We ran LAK on Li4Tl2CTe [R-3m] and found that its DOS within ~0.2 eV of EF is 0.259 states/eV per atom.
We ran DFT-PBE on ordered Zr₀.₅Ti₀.₅WSi₂ [Pmm2] (at 4 GPa) and found that its DOS within ~0.2 eV of EF is 0.397 states/eV per atom.
When hexagonal close-packed Zr is calculated with LDA (VWN), the DOS within ~0.2 eV of EF is 1.174 states/eV per atom and the mean Fermi velocity ⟨vF⟩ is 3.101 10⁵ m/s.
We ran DFT (LDA) on NiPtFe₂ [Cmmm] (-3% [001] uniaxial strain) and found that its DOS within ~0.2 eV of EF is 0.720 states/eV per atom, its mean Fermi velocity ⟨vF⟩ is 3.820 10⁵ m/s, its spin polarisation in the vicinity of the Fermi level is -32.89 % and its largest atomic spin magnetic moment is 2.631 μB.
When Si2CGe [P3m1] (+1.6% uniaxial strain along [11-20]) is calculated with DFT (LDA), the DOS within ~0.2 eV of EF is 0.174 states/eV per atom.
We ran DFT-r2SCAN on Hf₂CN [Pmmn] and found that its DOS within ~0.2 eV of EF is 0.192 states/eV per atom.
We ran DFT-PBE on Ru3PtIrSi5 [P4mm] and found that its DOS within ~0.2 eV of EF is 0.377 states/eV per atom.
We ran rVV10 on 1T-WTe₂ and found that its DOS within ~0.2 eV of EF is 0.376 states/eV per atom, its mean Fermi velocity ⟨vF⟩ is 3.552 10⁵ m/s, its shear modulus (VRH average) is 20.67 GPa, its VRH-averaged elastic modulus E is 52.75 GPa, its relative energy vs. the Pmn21 polymorph is 221.0 meV/atom and its Poisson's ratio (Hill) is 0.276. When WTe2 (Pmn21) is measured, the Young's modulus is 149.1 GPa (monolayer).